Simulation summary

According to HSE06, In2PdNi intermetallic (No. 123) (+4.5% [001]/[100] shear strain) has a calculated energy gap of 0.00 eV.